Simulation summary

crystal & space group & functional & result \\
\hline
monoclinic Al2Ge2O7 & C2/c & DFT-r2SCAN & electron occupation of the 3p subshell per aluminum atom 0.7; DOS-weighted average of E − E_VBM over occupied Al 3p states -3.62 eV; electron occupation of the 4s subshell per germanium atom 0.5; DOS-weighted average of E − E_VBM over occupied Ge 4s states -7.51 eV; electron occupation of the 4p subshell per germanium atom 1.0; DOS-weighted average of E − E_VBM over occupied Ge 4p states -4.21 eV \\
rhombohedral LiPaSb2S6 & R3 & r2SCAN+rVV10 & electron occupation of the 6d subshell per protactinium atom 2.7; electron occupation of the 5f subshell per protactinium atom 1.7; DOS-weighted average of E − E_VBM over occupied Pa 5f states -1.35 eV; electron occupation of the 5s subshell per antimony atom 1.9; DOS-weighted average of E − E_VBM over occupied Sb 5s states -7.79 eV; electron occupation of the 5p subshell per antimony atom 2.2 \\
cubic Li6GeI8 & Fm-3m & r2SCAN+rVV10 & electron occupation of the 4s subshell per germanium atom 2.0; DOS-weighted average of E − E_VBM over occupied Ge 4s states -6.31 eV; electron occupation of the 4p subshell per germanium atom 1.9; electron occupation of the 5p subshell per iodine atom 5.5; DOS-weighted average of E − E_VBM over occupied I 5p states -2.01 eV \\
orthorhombic NH4Sn(HPO4)F & Pnma & r2SCAN+rVV10 & electron occupation of the 2p subshell per nitrogen atom 4.2; DOS-weighted average of E − E_VBM over occupied N 2p states -7.91 eV; electron occupation of the 1s subshell per hydrogen atom 0.4; DOS-weighted average of E − E_VBM over occupied H 1s states -7.98 eV; electron occupation of the 5s subshell per tin atom 1.6; DOS-weighted average of E − E_VBM over occupied Sn 5s states -3.48 eV \\
monoclinic Ba6InN & C2/m & r2SCAN+rVV10 & electron occupation of the 2p subshell per nitrogen atom 4.7; DOS-weighted average of E − EF over occupied N 2p states -2.38 eV \\
tetragonal CeTcIrSi2 & I-4m2 & DFT-r2SCAN & electron occupation of the 5d subshell per cerium atom 2.3; DOS-weighted average of E − EF over occupied Ce 5d states -2.82 eV; electron occupation of the 4f subshell per cerium atom 1.1; DOS-weighted average of E − EF over occupied Ce 4f states -0.54 eV; electron occupation of the 4d subshell per technetium atom 6.4; DOS-weighted average of E − EF over occupied Tc 4d states -2.10 eV \\
monoclinic KLiCuF6 & C2/m & DFT-r2SCAN & electron occupation of the 3p subshell per potassium atom 6.0; DOS-weighted average of E − E_VBM over occupied K 3p states -9.69 eV; electron occupation of the 3d subshell per copper atom 8.6; DOS-weighted average of E − E_VBM over occupied Cu 3d states -4.24 eV; electron occupation of the 2p subshell per fluorine atom 5.6; DOS-weighted average of E − E_VBM over occupied F 2p states -2.10 eV \\
tetragonal La2Ni3AuGe4 & P-4m2 & DFT-r2SCAN & electron occupation of the 5d subshell per gold atom 9.5; DOS-weighted average of E − EF over occupied Au 5d states -5.35 eV; electron occupation of the 4s subshell per germanium atom 1.4; DOS-weighted average of E − EF over occupied Ge 4s states -8.83 eV; electron occupation of the 4p subshell per germanium atom 3.0; DOS-weighted average of E − EF over occupied Ge 4p states -3.19 eV \\
tetragonal GaCr2O6 & P4_2/mnm & r2SCAN+U & electron occupation of the 4s subshell per gallium atom 0.5; DOS-weighted average of E − EF over occupied Ga 4s states -6.39 eV; electron occupation of the 4p subshell per gallium atom 0.7; DOS-weighted average of E − EF over occupied Ga 4p states -4.62 eV; electron occupation of the 3d subshell per chromium atom 3.9; DOS-weighted average of E − EF over occupied Cr 3d states -3.40 eV \\
monoclinic Na3CeU2Se6 & C2/m & r2SCAN+rVV10 & electron occupation of the 5d subshell per cerium atom 1.8; electron occupation of the 4f subshell per cerium atom 1.3; DOS-weighted average of E − E_VBM over occupied Ce 4f states -0.44 eV; electron occupation of the 6d subshell per uranium atom 2.0; electron occupation of the 5f subshell per uranium atom 3.1; DOS-weighted average of E − E_VBM over occupied U 5f states -0.42 eV \\
MgCu2Au6 & C2/m & DFT-r2SCAN & electron occupation of the 3d subshell per copper atom 9.8; DOS-weighted average of E − EF over occupied Cu 3d states -2.45 eV; electron occupation of the 5d subshell per gold atom 9.8; DOS-weighted average of E − EF over occupied Au 5d states -4.70 eV \\
orthorhombic Ba2Pd5Au5 & Pmmm & DFT-r2SCAN & electron occupation of the 5p subshell per barium atom 6.0; DOS-weighted average of E − EF over occupied Ba 5p states -13.22 eV; electron occupation of the 4d subshell per palladium atom 9.5; DOS-weighted average of E − EF over occupied Pd 4d states -2.05 eV; electron occupation of the 5d subshell per gold atom 9.8; DOS-weighted average of E − EF over occupied Au 5d states -4.12 eV \\
monoclinic Y3AuGe3 & C2/m & DFT-r2SCAN & electron occupation of the 4p subshell per germanium atom 3.0; DOS-weighted average of E − EF over occupied Ge 4p states -3.03 eV \\
orthorhombic BaMnN3 & Cmcm & DFT-r2SCAN & electron occupation of the 5p subshell per barium atom 6.0; DOS-weighted average of E − EF over occupied Ba 5p states -13.67 eV; electron occupation of the 3d subshell per manganese atom 5.3; DOS-weighted average of E − EF over occupied Mn 3d states -3.38 eV; electron occupation of the 2p subshell per nitrogen atom 3.7; DOS-weighted average of E − EF over occupied N 2p states -5.28 eV \\
orthorhombic Zr2Zn3In & Fmmm & DFT-r2SCAN & electron occupation of the 5p subshell per indium atom 3.0; DOS-weighted average of E − EF over occupied In 5p states -2.66 eV \\
rhombohedral NiTeF6 & R-3 & r2SCAN+U & electron occupation of the 2p subshell per fluorine atom 5.6; DOS-weighted average of E − E_VBM over occupied F 2p states -4.07 eV \\
Sc2CoCuSn2 & P3m1 & DFT-r2SCAN & electron occupation of the 5s subshell per tin atom 1.4; DOS-weighted average of E − EF over occupied Sn 5s states -7.87 eV; electron occupation of the 5p subshell per tin atom 3.4; DOS-weighted average of E − EF over occupied Sn 5p states -2.68 eV \\
monoclinic ScMg2 & C2/m & DFT-r2SCAN & electron occupation of the 3d subshell per scandium atom 2.1; DOS-weighted average of E − EF over occupied Sc 3d states -0.94 eV \\
monoclinic Y2V4Si3C3 & C2/c & DFT-r2SCAN & electron occupation of the 4d subshell per yttrium atom 2.3; electron occupation of the 3d subshell per vanadium atom 3.9; DOS-weighted average of E − EF over occupied V 3d states -2.50 eV; electron occupation of the 3p subshell per silicon atom 2.9; electron occupation of the 2p subshell per carbon atom 3.2; DOS-weighted average of E − EF over occupied C 2p states -3.83 eV \\
monoclinic V3O5F & P2/m & r2SCAN+U & electron occupation of the 3d subshell per vanadium atom 3.0; DOS-weighted average of E − E_VBM over occupied V 3d states -3.31 eV; electron occupation of the 2p subshell per oxygen atom 4.9; DOS-weighted average of E − E_VBM over occupied O 2p states -4.28 eV; electron occupation of the 2p subshell per fluorine atom 5.6; DOS-weighted average of E − E_VBM over occupied F 2p states -5.82 eV \\
tetragonal La3Cu4P4F2 & I4/mmm & DFT-r2SCAN & electron occupation of the 5d subshell per lanthanum atom 1.8; DOS-weighted average of E − EF over occupied La 5d states -3.90 eV; electron occupation of the 4f subshell per lanthanum atom 0.2; DOS-weighted average of E − EF over occupied La 4f states -2.61 eV; electron occupation of the 3d subshell per copper atom 9.7; DOS-weighted average of E − EF over occupied Cu 3d states -3.45 eV \\
triclinic C16H16N4O3 & P-1 & r2SCAN+rVV10 & electron occupation of the 2p subshell per carbon atom 2.7; DOS-weighted average of E − E_VBM over occupied C 2p states -5.31 eV; electron occupation of the 1s subshell per hydrogen atom 0.6; DOS-weighted average of E − E_VBM over occupied H 1s states -6.06 eV; electron occupation of the 2p subshell per oxygen atom 4.6; DOS-weighted average of E − E_VBM over occupied O 2p states -4.65 eV \\
Sr(OH)2·H2O & Pmc21 & r2SCAN+rVV10 & electron occupation of the 2p subshell per oxygen atom 5.1; DOS-weighted average of E − E_VBM over occupied O 2p states -2.07 eV; electron occupation of the 1s subshell per hydrogen atom 0.3; DOS-weighted average of E − E_VBM over occupied H 1s states -5.35 eV \\
orthorhombic LaY2Ge4 & Immm & DFT-r2SCAN & electron occupation of the 4s subshell per germanium atom 1.3; DOS-weighted average of E − EF over occupied Ge 4s states -8.92 eV; electron occupation of the 4p subshell per germanium atom 2.8; DOS-weighted average of E − EF over occupied Ge 4p states -3.05 eV \\